AgYO2 (space group P6_3/mmc) | DFT-r2SCAN | mean electron effective mass 0.65 m_e
H6O2LiTiF6 (space group C2/m) | r²SCAN+U+rVV10 | mean electron effective mass 47.00 m_e
DyNaO2 (space group I4_1/amd) | DFT-r2SCAN | mean electron effective mass 0.42 m_e
Cr4O9P2 (space group P2_1/c) | r²SCAN+U | mean electron effective mass 44.00 m_e